Compound	Symmetry	System	Method	Remark	Result
Cl substituting for Al at the Σ5 (310)[001] symmetric tilt grain boundary in L1_2-Al3Sc	-	solute replacing Al at 0.2 Å from the GB plane, coverage of 1 atom per 1.06 nm²	DFT (r2SCAN)	not checked against measurements	impurity segregation energy with respect to a substitutional lattice site in bulk Al3Sc (negative if bound) -2.08 eV
HF2⁻ attack on cluster-modeled low-k organosilicate (SiF3-CH3) in water with Si-C bond rupture	-	1 further explicit water, etchant at 1 mol/L, associative path	ωB97M-V/C-PCM//B3LYP-D4	this method missed its lab check; with so few waters the separated reactants lie too high, so the etchant seems too reactive	complexation free energy at 25 °C (reactant complex minus separated reactants) 31.1 kJ/mol; Gibbs free energy difference ΔG at 25 °C of transition state 1 (Si-F formation accompanied by H transfer) with respect to the sum of the isolated reactants 35.4 kJ/mol; Gibbs energy of the addition intermediate at 25 °C measured from the isolated reactants 2.2 kJ/mol; Gibbs energy of the second transition state relative to the separated reactants (Si-F forms, Si-C breaks and 2 H transfers, 25 °C) 129.0 kJ/mol; ΔGPC relative to isolated reactants (T = 25 °C) -116.7 kJ/mol
wz-AlN:Zn,Zr with 12.5% Zn and 12.5% Zr as percentages of all cation sites	-	stress-free, Al36Zn6Zr6N48 SQS supercell, one configuration	DFT (LDA)	the same calculation in HSE06 missed its lab check	theoretical band gap (counting any defect levels) 1.69 eV
amorphous In-Ga-Zn oxide (In:Ga:Zn = 5:1:6)	-	O atom (bonded to 1 In, 1 Ga and 2 Zn; 2.64 Å from the defect) at an O vacancy holding one H (charge -1; as H on metal; the missing O was bonded to 1 In, 1 Ga and 2 Zn; nearest metals Zn at 1.9 Å, Ga at 1.9 Å, In at 2.2 Å, Zn at 2.3 Å and Zn at 3.4 Å)	LAK on r2SCAN geometries	such values missed their lab check; a learned potential made the glass; it may ionize in a larger cell; metals trap two of the electrons, and in HSE06 such forms are almost never as stable as charge +1	¹⁷O NMR quadrupolar coupling parameter C_Q -2.51 MHz
α-cristobalite SiO2(101) with 4.9 × 10¹⁴ F atoms/cm²	-	recoil ejection of SiF from the surface, COM kick to SiF along the outward normal, E_recoil = 24.24 eV, 3 Si-O bonds to slab, group's Si at depth 1.45 Å from topmost atom, A_cell = 1.63 nm², T = 0 K, one run	r2SCAN molecular dynamics	-	atomic-sphere magnetic moment of the SiF group at t = 61 fs 0.00 Bohr magnetons; atomic-sphere magnetic moment of the SiF group at t = 74.42 fs 0.11 Bohr magnetons; atomic-sphere magnetic moment of the SiF group at t = 89.19 fs 0.18 Bohr magnetons
O-terminated TiN(111) (1 ML of O on the sites of the next N layer, with H on one third of the O atoms)	-	F atom (in F2N; bonded to N, and to Ti of the surface) of reacted NF3 (split into F2N (on Ti) and F (on Ti)), surface coverage 1.08 nm⁻²	RPBE ΔSCF on r2SCAN+rVV10 geometries	its lab check passed, but had no case like this; an idealized termination; other products may be lower	F 1s core-level binding energy relative to EF (calibrated against one experimental peak) 685.56 eV
clean (2×2)-reconstructed GaN(000-1) with gallium adatoms	-	reaction AlCl3(g) → AlCl2* + Cl* (dissociative adsorption; AlCl2 goes to the N rest atom and Cl to the Ga adatom) at an adatom and the nearest rest atom (bare Ga and bare N), surface supercell of 1.05 nm²	HSE06-D3(BJ)//r2SCAN+rVV10	not checked against measurements	energy of adsorption before reaction, with negative values for bound states -4.94 eV; E_rxn (product vs. separated reactants) -5.54 eV
diffusion of subsurface H toward the Si-terminated NiSi2(111) surface	-	without tunnelling corrections, from the most favourable site 2.58–5.16 Å deep to the most favourable one in the first 2.58 Å below the surface, 2.0 H atoms/nm²	RPBE + harmonic transition-state theory on rescaled rev-vdW-DF2 geometries and vibrations	not checked against measurements	decadic logarithm of the 200 °C rate coefficient in s⁻¹ 11.3; decadic logarithm of the 300 °C rate coefficient in s⁻¹ 11.7; decadic logarithm of the 400 °C rate coefficient in s⁻¹ 11.9
gas-phase DEA channel TiCl3(NCO) + e⁻ → TiCl3 + NCO⁻	-	-	PBE0-D3(BJ)//ωB97X-D3(BJ)	not checked against measurements	thermodynamic energy threshold E_thr at 0 K 0.56 eV
clean TiSi2(001) with the C54 structure	-	reaction Ru(dmpd)2 → C14H21Ru* + H* (by C-H scission; Ru(dmpd)2 = bis(2,4-dimethylpentadienyl)ruthenium), lateral cell area 1.57 nm², under 10 Pa of gas	transition-state theory on r2SCAN+rVV10	this method missed its lab check on sticking probabilities; a higher saddle may lie on the way; other bonds change too; the slab has a lower form	log10 of the back-reaction rate constant in s⁻¹ at 250 °C 7.8; log10 of the reactive sticking coefficient at 250 °C 0.0
amorphous In-Zn oxide (In:Zn = 1:5)	-	Zn atom (bonded to 4 O; 3.28 Å from the defect) at an O vacancy holding two H (charge +2; as one H on metal and a hydroxyl; the missing O was bonded to 1 In and 3 Zn; nearest metals Zn at 1.9 Å, Zn at 2.2 Å, In at 2.3 Å, Zn at 2.8 Å and Zn at 3.1 Å)	DFT (r2SCAN)	such values missed their lab check; a learned potential made the glass; the sign means little, as η is near 1	⁶⁷Zn NQCC (C_Q) -26.3 MHz; quadrupole asymmetry parameter η 0.98
NbNiAs2	Pnma	r²SCAN geometry, b < a < c setting	PBEsol + Boltzmann transport with a constant mean free path	not checked against measurements	three-axis-averaged transverse orbital Δρ/ρ(0) at Bℓ = 100 T nm (ℓ the mean free path) 2.1 %; three-axis-averaged transverse orbital Δρ/ρ(0) at Bℓ = 1000 T nm (ℓ the mean free path) 51 %; ordinary (orbital) longitudinal magnetoresistance averaged over three axes at a field–mean-free-path product of 100 T nm 1.2 %; ordinary (orbital) longitudinal magnetoresistance averaged over three axes at a field–mean-free-path product of 1000 T nm 26 %